How well do first-principles methods describe BaMnF6 (R-3m)?

Lattice constant a. Calculations give 7.318 Å with PBEsol. Measurements give 7.35 Å (BaGeF6 type, X-ray powder diffraction).

Lattice constant c. Calculations give 7.002 Å with PBEsol. Measurements give 7.09 Å (BaGeF6 type, X-ray powder diffraction).

Density. Calculations give 4.698 g/cm³ with PBEsol, 4.62 g/cm³ with r2SCAN, 4.4 g/cm³ with PBE and 4.61 g/cm³ with r²SCAN+U. Experiment gives 4.58 g/cm³ (BaGeF6 type, X-ray density).